Computed values

Y2WO6 in P2_12_12_1, (011) surface plane, outermost layer half a plane of O, subsurface O, from the bulk band edges; r2SCAN; conduction band minimum below the vacuum level: 2.60 eV
Ruddlesden–Popper Sr2FeO3F, (001) surface plane, outermost layer F, subsurface Sr, from the bulk band edges; HSE06; conduction band minimum below the vacuum level: 0.76 eV
Ba3Cu3Sc4O12 in I4/mcm, (100) surface plane, outermost layer 2 O, subsurface Ba, from the bulk band edges; r2SCAN; conduction band minimum below the vacuum level: 3.59 eV
CdZnSe2 in P-4m2, (112) surface plane, outermost layer Se, subsurface CdZn, from the bulk band edges; r²SCAN+rVV10; conduction band minimum below the vacuum level: 4.59 eV
In7Te10 in R32, (10-11) surface plane, outermost layer InTe0.5 (out of In2Te2), subsurface InTe2, In, Te, In, 2 Te, In, In, Te, Te, Te, Te, Te, In, In, 2 Te, In, Te, In, InTe2, In2Te2 and Te, from the bulk band edges; r²SCAN+rVV10; conduction band minimum below the vacuum level: 3.86 eV
Cs3AlTe3 in P2_1/c, (100) surface plane, outermost layer Cs, subsurface CsTe, from the bulk band edges; r²SCAN+rVV10; conduction band minimum below the vacuum level: 1.13 eV
CaCoSi2O6 in C2/c, (010) surface, ending in half a plane of O over Ca, from the bulk band edges; r²SCAN+U; conduction band minimum below the vacuum level: 2.78 eV
BaPb2(CO3)2F2 in R-3m, (10-11) surface plane, outermost layer Pb, subsurface O (out of 3 O), F, C, 2 O (out of 3 O) and Ba, from the bulk band edges; HSE06; conduction band minimum below the vacuum level: 0.66 eV
Ca4Ta2O9 in P2_1/c, (001) surface plane, outermost layer half a plane of Ca, subsurface O, from the bulk band edges; HSE06; conduction band minimum below the vacuum level: -0.57 eV
C2H6N4O4PRb in Fdd2, (110) surface plane, outermost layer H, subsurface O (out of O2H2), N, C (out of CH), H, H (out of CH), H, ON, OH2 (out of O2H2), 2 N and O, from the bulk band edges; r²SCAN+rVV10; conduction band minimum below the vacuum level: 0.93 eV
CoTiWO6 in P-31c, (10-12) surface plane, outermost layer 2 O, subsurface 2 O and TiW, from the bulk band edges; r²SCAN+U; conduction band minimum below the vacuum level: 4.29 eV
Ba3(PO4)2 in R-3m, (01-15) surface plane, outermost layer 3 O, subsurface O, from the bulk band edges; HSE06; conduction band minimum below the vacuum level: 0.21 eV
Sr4HfO6 in R-3c, (02-21) surface plane, outermost layer O (out of Sr2O2), subsurface O and Sr, from the bulk band edges; r2SCAN; conduction band minimum below the vacuum level: 0.08 eV
delta-Y2S3 in P21/m, (001) surface, ending in YS over S, from the bulk band edges; r2SCAN; conduction band minimum below the vacuum level: 3.50 eV
CsOH·3H2O in P2_1/c, (001) surface plane, outermost layer CsH, subsurface O, from the bulk band edges; HSE06; conduction band minimum below the vacuum level: -0.32 eV
BaTe2 in Pnma, (001) surface plane, outermost layer Ba, subsurface Te, from the bulk band edges; r²SCAN+rVV10; conduction band minimum below the vacuum level: 3.32 eV